Calculations on a freestanding sheet of ordered WS1.5Se0.5 (strained +2% along both in-plane axes) with DFT-PBE yield a conduction-band effective mass of 0.29 mₑ.
With DFT-PBEsol, we obtain for SnSi4Ge5 (I-4) (+1% uniaxial strain along [001]) a conduction-band effective mass of 0.26 mₑ.
Calculations on trigonal ordered CaBr0.5I1.5 (P3m1) with PBE+D3(BJ) yield a conduction-band effective mass of 0.79 mₑ.
Calculations on KLuS2 (R-3m) (at 2 GPa) with DFT-PBE yield a conduction-band effective mass of 0.51 mₑ.
Calculations on tetragonal YOCl (P4/nmm) (under biaxial strain of -1.5% in the (001) plane) with DFT-PBEsol yield a conduction-band effective mass of 0.52 mₑ.
Calculations on YAl3O6 (R3) with DFT-PBEsol yield a conduction-band effective mass of 0.43 mₑ.
Calculations on a freestanding sheet of GeBiInTe4 (strained +0.5% along both in-plane axes) with GLLB-SC yield a conduction-band effective mass of 0.28 mₑ.
In experiments on Si3N4 (amorphous), the electron mass is 0.5 m_e (film, approximate value). Calculations on beta-Si3N4 (under biaxial strain of +1% in the (0001) plane) with DFT-PBEsol (remark: doubtful) yield a conduction-band effective mass of 0.71 mₑ.
With GLLB-SC, we obtain for monoclinic Rb4Si2GeCS2 (Cm) (under uniaxial strain of +0.8% in the [100] direction) a conduction-band effective mass of 0.81 mₑ.
Calculations on hexagonal LiZnSb (P6_3mc) with PBE+D3 yield a conduction-band effective mass of 0.13 mₑ.
With PBEsol+D3, we obtain for Al2CS (P3m1) (-0.8% biaxial strain in the (11-20) plane) a conduction-band effective mass of 0.36 mₑ.
Calculations on K2AuYCl6 (Fm-3m) with DFT-r2SCAN (remark: doubtful) yield a conduction-band effective mass of 0.50 mₑ.
With DFT-PBE, we obtain for orthorhombic InNbO4 (indium niobium oxide) (Cmmm) a conduction-band effective mass of 0.61 mₑ.
With DFT-PBEsol, we obtain for Cu4NCl (P-43m) a conduction-band effective mass of 0.15 mₑ.
With DFT-PBEsol, we obtain for tetragonal ordered AgCl0.8Br0.2 (I4/mmm) a conduction-band effective mass of 0.24 mₑ.
With DFT-PBE, we obtain for monoclinic Y2GeSnO7 (Cm) (under biaxial strain of -1.5% in the (010) plane) a conduction-band effective mass of 0.45 mₑ.
Calculations on anti-Ruddlesden–Popper Ca4As2O (I4/mmm) (+2% uniaxial strain along [001]) with PBE+D3 yield a conduction-band effective mass of 0.26 mₑ.
In the lab, TlCl (Pm-3m) shows an electron mass of 0.56 m_e (polaron mass, low temperature, cyclotron resonance). Calculations on cubic TlCl (thallium chloride) (Pm-3m) with DFT-PBE yield a conduction-band effective mass of 0.22 mₑ.
When unstrained Bi2Te3 (tetradymite, R-3m) is measured, the electron mass is 0.58 m_e (density-of-states). With PBE+D3(BJ), we obtain for rhombohedral Bi2Te3 (bismuth telluride) (R-3m) (under biaxial strain of -0.75% in the (0001) plane) (remark: doubtful: the gap is so narrow that the bands may be inverted) a conduction-band effective mass of 0.08 mₑ.
With DFT-PBEsol, we obtain for monoclinic B2NP (Cm) a conduction-band effective mass of 0.46 mₑ.
With DFT-r2SCAN, we obtain for monoclinic Cd4HfSnO8 (cadmium hafnium tin oxide) (P2/m) (at p = 5 GPa) a conduction-band effective mass of 0.23 mₑ.
Calculations on monoclinic W2Mo2S7Se (Cm) with GFN1-xTB (tight binding) (remark: doubtful) yield a conduction-band effective mass of 1.00 mₑ.
Calculations on Cd4ZnTe5 (Imm2) with optB88-vdW yield a conduction-band effective mass of 0.05 mₑ.
With DFT-PBEsol, we obtain for tetragonal SrCaSn2O6 (strontium calcium tin oxide) (P4/mmm) a conduction-band effective mass of 0.21 mₑ.